Calculated properties

Crystal & Space group & Case & Theory & Remark & Result \\
\hline
amorphous InGaZnO₄ & - & O atom (bonded to 2 In and 2 Zn; 2.93 Å from the defect) at interstitial H (charge -1; as a hydroxyl; nearest metals Zn at 2.4 Å, Zn at 2.4 Å, Zn at 2.4 Å, Zn at 2.9 Å and Zn at 3.0 Å) & DFT (r2SCAN) & such values missed their lab check; a learned potential made the glass; metals trap two of the electrons, and in HSE06 such forms are almost never as stable as charge +1; includes a lasting rearrangement of the glass; the sign means little, as η is near 1 & oxygen-17 quadrupolar coupling C_Q -3.72 MHz; quadrupole asymmetry parameter η 0.94 \\
Ag & Fm3̄m, no. 225 & in tension along [110], other stresses relaxed & DFT (PBEsol) & not checked against measurements & nominal tensile strain at the stress maximum 7.5 % \\
a regular Hf-O bond near the interface of amorphous HfO2 on monolayer WSe2 & - & 2.4 Å into the amorphous HfO2 from interface 1, total charge 0, reaction: Hf-O + H2O → Hf-OH + H-O & RPBE & one path at one site in one model; not checked against measurements & initial-state energy, E_IS, with the lone neutral site and H₂O in the gas phase as the energy zero 0.17 eV; TS energy referenced to the separated reactants, neutral site and gas-phase H₂O 1.18 eV \\
iPrOH adsorbed on bare C54-TiSi2(001) & - & coverage 0.64 per nm², intact & rev-vdW-DF2 & the thin slab distorts; the surface is metastable, as it has a lower form & shortest O(adsorbate)-Ti(surface) bond length 2.12 Å \\
Nb adatom on freestanding h-BN monolayer with one missing hexagonal ring (six atoms) & - & - & r²SCAN+rVV10 & not checked against measurements; the atom falls into the opening, which then holds it; leaving the opening costs more & penetration barrier through the sheet from the landing site 0.00 eV \\
isolated neutral Be–Sn atom pair & - & lowest electronic state found, relative to the separate atoms & scalar-relativistic r²SCAN & not checked against measurements & two-body interaction energy at 0.9 Å separation 64.70 eV; two-body interaction energy at 1 Å separation 42.58 eV; two-body interaction energy at 1.1 Å separation 28.76 eV; two-body interaction energy at 1.2 Å separation 19.71 eV; two-body interaction energy at 1.3 Å separation 13.54 eV; two-body interaction energy at 1.4 Å separation 9.209 eV \\
bare W(110) & - & reaction [S]* + Ta(NtBu)(NMe2)3 → NMe2* + [S]Ta(NtBu)(NMe2)2 (Ta(NtBu)(NMe2)3 = (tert-butylimido)tris(dimethylamido)tantalum) at a full inhibitor layer of butanethiol (bound by BuSH → C4H9* + S* + ½ H2; 2.7 per nm²), less one molecule per cell,, 1.48 nm² cell & rev-vdW-DF2//r²SCAN+rVV10 & not checked against measurements & transition-state energy relative to the separated reactants -0.33 eV; activation barrier relative to the adsorbed state 0.44 eV; overall energy change of reaction from isolated reactants to isolated products 2.63 eV \\
gaseous Si(CF3) & - & name: (trifluoromethyl)silicon & CCSD(T)//ωB97X-D3(BJ) & - & adiabatic electron affinity 1.89 eV \\
PO adsorbed on Ru(0001) & - & - & RPBE//rev-vdW-DF2 & the same calculation in rev-vdW-DF2 missed its lab check & ΔE_f (vs. H₂O(g), PH₃(g), H₂(g)) -1.51 eV \\
the gas-phase dissociative ionization e⁻ + ZnH(tBu) → ZnH⁺ + tBu + 2 e⁻ & - & - & r²SCAN-D4//ωB97X-D3(BJ) & not checked against measurements & thermodynamic threshold energy at 0 K 10.36 eV \\
AlH₂(CH₃) adsorbed on the Al/Ir-terminated IrAl(110) surface & - & - & detailed balance with unit sticking on RPBE//rev-vdW-DF2 & the same calculation in rev-vdW-DF2 missed its lab check on binding energies; a bond is so stretched that an adsorbate may be little more than its pieces & base-10 logarithm of the desorption rate constant in s⁻¹ at 200 °C -17.4; base-10 logarithm of the desorption rate constant in s⁻¹ at 300 °C -11.5; base-10 logarithm of the desorption rate constant in s⁻¹ at 400 °C -7.4 \\
the aqueous equilibrium [Co(NH3)(H2O)5]²⁺ + NH3 ⇌ [Co(NH3)2(H2O)4]²⁺ + H2O & - & - & ωB97M-V/SMD//B3LYP-D4 with no outer waters & this method missed its lab check; the method's mean absolute error on like measurements is 8.1 log units & log₁₀ K_bind (25 °C) 3.8; standard molar Gibbs energy of reaction at 25 °C -22.0 kJ mol⁻¹ \\
the reaction CH3N(C)CH* → CH3NC* + CH* on Rh(111) & - & - & harmonic transition-state theory on optB88-vdW//rev-vdW-DF2 & the same calculation in rev-vdW-DF2 missed its lab check on barriers & log10 k_fwd (s⁻¹) at 200 °C 6.9; log10 k_fwd (s⁻¹) at 300 °C 8.0; log10 k_fwd (s⁻¹) at 400 °C 8.8; log10 k_b (s⁻¹ per site, unit coverages) at 300 °C -0.9 \\
periodic (001) heterostructure of rutile-structured TiO₂ and HfO₂ & - & 1 and 1 cation planes in turn, stress-free, space group Cmm2, the ideal rutile cell's axes a ≤ b & DFT (PBEsol) & not checked against measurements; its symmetry isn't settled; undoped rutile TiO2 comes out much too soft & average polar displacement of Ti along a 0.000 Å; b component of the average Ti polar displacement 0.000 Å; average c-axis polar displacement of titanium atoms 0.230 Å \\
α-cristobalite SiO2(101) with 4.9 single silanols per nm² & - & etch step (*O)3Si(CF3) + HCl(g) → (*O)3SiCl + CHF3(g) (HCl replacing CF3), 1.63 nm² cell & HSE06-D3(BJ)//r²SCAN+rVV10 with a CCSD(T) cluster correction & r2SCAN+rVV10 missed its lab check on barriers & E_a (from the adsorbed state) 2.95 eV; transition-state energy relative to the separated reactants 2.67 eV; backward activation energy E_a,b (adsorbed products as reference) 4.36 eV \\
thermal ALD cycle Ti(C₆H₆)₂ → Al(N(CH₃)₂)3 → H₂ for Al₃Ti on the Al-terminated (110) face of Al₃Ti & - & doses: 10 Pa for 2 s then 100 Pa for 10 s then 100 Pa for 10 s, with 5 s purges & a mean-field microkinetic model on rev-vdW-DF2 (worse than guessing on published processes) & this model missed its lab check; the model has no sink for the precursor's carbon, so any that stays limits growth; saturation is unsure, as dense layers rebuild the surface; no growth of Al3Ti, with solid AlN favoured; that may be false, as this functional puts deposition too far uphill; not yet steady & net growth per cycle (GPC) of Al at 200 °C 0.024 atoms/nm²; net growth per cycle (GPC) of Ti at 200 °C 0.00 atoms/nm²; net growth per cycle (GPC) of Al at 300 °C 0.47 atoms/nm²; net growth per cycle (GPC) of Ti at 300 °C 0.00 atoms/nm²; net growth per cycle (GPC) of Al at 400 °C 0.33 atoms/nm²; net growth per cycle (GPC) of Ti at 400 °C 0.00 atoms/nm² \\
GaN & - & Se substituting for N (Se(N)), charge +1, atom: Ga with 3 N at 1.91 Å and 1 Se at 2.32 Å, 2.3 Å from the defect & r²SCAN ΔSCF & such values missed their lab check, which had only other elements & Ga 2p binding energy shift with respect to the pristine bulk 0.69 eV; initial-state term of ΔE_B(Ga 2p) (defective minus perfect crystal) 0.86 eV; ΔE_B(Ga 2p) due to final-state effects (vs. the pristine host) -0.17 eV \\
Ge & - & substitutional Ir (Ir(Ge)), net spin 1 μB at charge 0 and 0 μB at charge -1 & hybrid DFT (HSE06) & the spin is unsure; such energies were too low in their lab check & vertical emission energy for radiative capture of an electron by the defect in charge state 0 0.12 eV; vertical photoionization energy for electron emission from charge state -1 0.48 eV; vertical luminescence energy for valence-band hole capture, initial defect charge -1 0.31 eV; vertical excitation energy from the VBM to the defect level, initial charge state 0 0.67 eV \\
Si-N hydrolysis in Si(NH₂)₃-NHSiH₃ (SiN cluster model, aqueous, F⁻-assisted) & - & 3 further explicit waters, etchant at 1 mol/L, associative path & ωB97M-V/C-PCM//B3LYP-D4 & this method missed its lab check; ωB97M-V's Si-N barriers are far below those from measured etch rates & free energy of activation ΔG_act (25 °C, max. rise from reactants or any prior minimum) 95.3 kJ mol⁻¹; per-bond log10 TST rate (rate in s⁻¹) for 1 M etchant at T = 25 °C -3.9 \\
w-Al₀.₈₃Sc₀.₁₇N:In with In at 16.7% of cation sites & - & stress-free, one quasi-random Al32Sc8In8N48 cell & r²SCAN+rVV10 & this method missed its lab check & ε_∞ perpendicular to c 4.98; ion-clamped dielectric constant parallel to c 5.19 \\
CI₂⁻(g) → CI(g) + I⁻(g) & - & - & ωB97M-V//ωB97X-D3(BJ) & not checked against measurements & ΔE_diss(0 K) 1.28 eV \\
amorphous SiO₂ with an amorphous ZrO₂ overlayer & - & mean line of the regular O atoms inside the amorphous SiO2 in a stack & PBEsol ΔSCF on HSE06 geometries & one small model of the interface; includes this model's interface dipole & O 1s core-electron binding energy shift (ΔCEBE), with the a-ZrO₂ interior average set to zero 1.88 eV \\
BeTa₂ & I4/mcm, no. 140 & - & DFT (r2SCAN) & not checked against measurements & specific Sharvin conductance, (001) plane 0.720 ×10¹⁵ S/m²; specific Sharvin conductance, (100) plane 0.547 ×10¹⁵ S/m²; specific Sharvin conductance, (110) plane 0.569 ×10¹⁵ S/m²; specific Sharvin conductance, (101) plane 0.685 ×10¹⁵ S/m²; specific Sharvin conductance, (111) plane 0.664 ×10¹⁵ S/m²; mean ballistic G/A, averaged over all planes 0.633 ×10¹⁵ S/m² \\
single N-for-O substitution in amorphous-phase Ga₂O₃ & - & charge -1, as a nitride ion, with N bonded to Ga at 1.79 Å, Ga at 1.86 Å, Ga at 1.86 Å & DFT (r2SCAN) & a learned potential made the glass & highest harmonic frequency from a partial Hessian of the defect atoms only 922 cm-1; QTAIM charge of that N atom -1.63 e \\